Simulation summary

Task: estimate the SCAN+rVV10 result for CaAu2SiS4 (I222).
Answer: strong optical absorption onset E_onset at 10 μm⁻¹ 2.962 eV, reflectivity at 589 nm 22.65 %, refractive index at 589 nm 2.816, extinction coefficient k at 589 nm 0.021, refractive index at 193 nm 2.155 and extinction coefficient k at 193 nm 1.601

Task: estimate the TASK result for BiSbOS2 (Cmc21).
Answer: strong optical absorption onset E_onset at 10 μm⁻¹ 2.815 eV, reflectivity at 589 nm 27.84 %, refractive index at 589 nm 3.229, extinction coefficient k at 589 nm 0.118, refractive index at 193 nm 1.544 and extinction coefficient k at 193 nm 2.238